We ran r²SCAN on H migration by the interstitial mechanism in ZrB2 (P6/mmm) (at the highest saddle for diffusion in three dimensions, H next to 2 B) and found that its lower local-mode energy ħω_⊥ of hydrogen transverse to the path (frozen host) is 149 meV and its ħω of H (stiffer of two modes perpendicular to the path, fixed host) is 285 meV.
When H bound to the Ir vacancy in AlIr (#221) (H coordination: 1 Ir + 4 Al) is calculated with r²SCAN (remark: the real crystal is probably full of vacancies, unlike this ideal one), the H LVM energy (lowest of 3 modes, fixed host) is 98 meV, the intermediate ħω of the three localized H modes in a rigid host lattice is 98 meV and the energy of the highest of the three local vibrational modes of H in a frozen host lattice is 235 meV.
We ran r²SCAN on H migration by the interstitial mechanism in WN (Pm-3m) (at the highest saddle for diffusion in three dimensions, H next to 3 N and 3 W) and found that its lower local-mode energy ħω_⊥ of hydrogen transverse to the path (frozen host) is 76 meV and its ħω of H (stiffer of two modes perpendicular to the path, fixed host) is 107 meV.
We ran r²SCAN on H interstitial migration in silver (#225) (H in 3-fold Ag coordination at the rate-determining saddle point for three-dimensional diffusion) and found that its lower local-mode energy ħω_⊥ of hydrogen transverse to the path (frozen host) is 142 meV and its ħω of H (stiffer of two modes perpendicular to the path, fixed host) is 142 meV.